{"formula": "Hg₆TeS₅", "sg": "#157", "xc": "PBEsol", "average volume per atom [A^3/atom]": 26.9}
{"formula": "palladium nickel platinum germanide (Pd₂NiPtGe₂)", "sg": "#115", "xc": "MACE-MPA-0 (machine-learned potential)", "remark": "without LO-TO splitting", "highest phonon wavenumber at q = 0 (without LO–TO splitting) [1/cm]": 253}
{"formula": "nickel aluminum antimonide (Ni₁₂AlSb₃)", "sg": "#123", "xc": "vdW-DF-C09", "density of electronic states g(E) within roughly 0.4 eV on either side of the Fermi level [states/eV per atom]": 0.708}
{"formula": "Nb5W4Co", "sg": "P4/mmm", "xc": "SevenNet-l3i5 (machine-learned potential)", "remark": "not the ground state; without LO-TO splitting", "highest phonon wavenumber at q = 0 (without LO–TO splitting) [1/cm]": 215}
{"formula": "lutetium tantalum niobium oxide (Lu₂TaNbO₈)", "sg": "#2", "xc": "r2SCAN", "average volume per atom [A^3/atom]": 11.9}
{"formula": "silicon(IV) oxide", "sg": "#182", "case": "ε_[112̄0] = -0.8%, uniaxial", "xc": "DSH", "calculated E_g [eV]": 10.57, "measured": "unstrained SiO2 (phase not stated): band gap = 9.0 eV (indirect)"}
{"formula": "intermetallic Sc₂FeIr", "sg": "#123", "xc": "r2SCAN", "density of electronic states g(E) within roughly 0.2 eV on either side of the Fermi level [states/eV per atom]": 0.818, "average electron speed at the Fermi level [10⁵ m/s]": 3.560, "spin polarisation in the vicinity of the Fermi level [%]": -55.01, "maximum site-projected spin moment [Bohr magnetons]": 2.618}
{"formula": "ZnSnSeTe", "sg": "#156", "xc": "LDA", "remark": "doubtful: it includes the strain energy of another functional's geometry", "E_f [eV per atom]": -0.28}